Calculated properties

With RPBE on r2SCAN geometries, we obtain for vacancy-mediated migration of Li in Ti5Si3 in P6_3/mcm (substitutional on the Ti site, paired with V_Ti) (remark: the same calculation in r2SCAN missed its lab check) an activation energy for diffusion with a frozen-in vacancy concentration of 2.32 eV.
With unimolecular rate theory on ωB97M(2)//PBE0-D3(BJ), we obtain for gaseous SiBr4 (10 Pa in N2 diluent (100 Pa)) (remark: the same calculation in ωB97M-V missed its lab check on main-group rates) a log10(k_max / s⁻¹) for total one-step unimolecular decomposition at 100 °C, with k_max an upper bound of -34.4, a log10(k_max / s⁻¹) for total one-step unimolecular decomposition at 200 °C, with k_max an upper bound of -23.9, a log10(k_max / s⁻¹) for total one-step unimolecular decomposition at 300 °C, with k_max an upper bound of -17.3 and a log10(k_max / s⁻¹) for total one-step unimolecular decomposition at 400 °C, with k_max an upper bound of -12.7.
With PBEsol + transition-state theory with r2SCAN vibrations, we obtain for AlZr3 in Pm-3m (Zr-rich by 0.2 at.%) (remark: the same calculation in r2SCAN missed its lab check on diffusion in compounds; leaves out a mechanism that could be faster; a lower path may exist) an Arrhenius activation energy of the mass-transport diffusion coefficient of complete formula units (not a tracer coefficient) at 300 °C of 3.83 eV, a log10[Df.u. (cm² s⁻¹)] for net mass transport of complete formula units, not tracer diffusion, at 100 °C of -53.0, a log10[Df.u. (cm² s⁻¹)] for net mass transport of complete formula units, not tracer diffusion, at 300 °C of -34.9 and a log10[Df.u. (cm² s⁻¹)] for net mass transport of complete formula units, not tracer diffusion, at 400 °C of -29.9.
Calculations on the decomposition of chemisorbed or physisorbed CH3NC(CH3)NCH2 to surface-bound CH3NC(CH3)NCH and H on Al/Rh-terminated RhAl(110) with optB88-vdW//rev-vdW-DF2 (remark: not checked against measurements) yield a reaction energy E_rxn, non-interacting separate adsorbates of 0.23 eV.
With ωB97M-V//ωB97X-D3(BJ), we obtain for the gas-phase dissociative ionization e⁻ + InH2(NHtBu) → InH(NHtBu) + H⁺ + 2 e⁻ (remark: not checked against measurements) a thermochemical onset at 0 K of 16.54 eV.
Calculations on an In atom (neighbours O at 2.08, 2.18, 2.23, 2.28 and 2.33 Å; nearest metal Zn at 3.03 Å; 2.13 Å from the defect) with the most spin in its sphere at an O vacancy (charge +1; the missing O was bonded to 2 In and 2 Zn; nearest metals Zn at 1.9 Å, In at 2.1 Å, In at 2.4 Å, Ga at 3.0 Å and Zn at 3.4 Å) in amorphous InGaZnO4 with DFT-r2SCAN (remark: a learned potential made the glass; it may ionize in a larger cell; this form is never the stable one in HSE06) yield a s-projected atomic spin population (PAW sphere) of 0.059 electrons, a p-orbital spin population in the atom's PAW sphere of 0.053 electrons and a spin-up minus spin-down d occupation in the atom's PAW sphere of 0.011 electrons.
With transition-state theory on r2SCAN+rVV10, we obtain for the reaction O-H* + Si(nPr)(OMe)3 → O-Si(nPr)(OMe)2* + MeOH (Si(nPr)(OMe)3 = trimethoxy(propyl)silane) on TiN(111), with a full layer of O in the places of the next N, and H on one O in three (0.93 nm² cell, gas at 10 Pa) (remark: this method missed its lab check on sticking probabilities; includes a surface proton's move) an Arrhenius activation energy at 250 °C, relative to the adsorbed state of 0.84 eV, a log10(ν / s⁻¹) of the reaction out of the adsorbed state at 250 °C of 9.5 and a log10(k/s⁻¹) from the adsorbed state at 250 °C of 1.3.
Calculations on a single Ir adatom on Si(100)-(2×1), with one NH2 and one H on each dimer, and every NH2 on the same side of the row (including any reaction with the surface) with r2SCAN+rVV10 (remark: this method missed its lab check; an atom lies within the surface; it reacts with the surface, and a lower structure may well be missing) yield a −E_ads, relative to the free atom (positive for stable adsorption) of 6.15 eV.